First-principles data

1. AlSbP₂Cl₂ (space group P2/m): SevenNet-l3i5 (machine-learned potential) (remark: doubtful: it relaxed to a cell whose proportions differ from the given one's by over 8%) shear modulus (VRH average) 11.11 GPa, Young's modulus E in the Hill approximation 30.80 GPa
2. Pd₂CoNi (space group P3m1): EAM (force field) shear modulus (VRH average) 52.63 GPa, Young's modulus E in the Hill approximation 142.8 GPa, elastic tensor component C11 253.7 GPa, elastic tensor component C12 149.4 GPa, elastic tensor component C13 110.6 GPa, elastic tensor component C33 253.5 GPa
3. rock-salt SrSe: PBE shear modulus (VRH average) 27.13 GPa, Young's modulus E in the Hill approximation 66.75 GPa, elastic tensor component C11 93.33 GPa, elastic tensor component C12 15.20 GPa, elastic tensor component C44 21.17 GPa
4. YPdZnAl (space group F-43m): MACE-MPA-0 (machine-learned potential) shear modulus (VRH average) 7.59 GPa, Young's modulus E in the Hill approximation 22.17 GPa, elastic tensor component C11 117.9 GPa, elastic tensor component C12 79.06 GPa, elastic tensor component C44 3.56 GPa, Poisson's ratio (Voigt–Reuss–Hill average) 0.460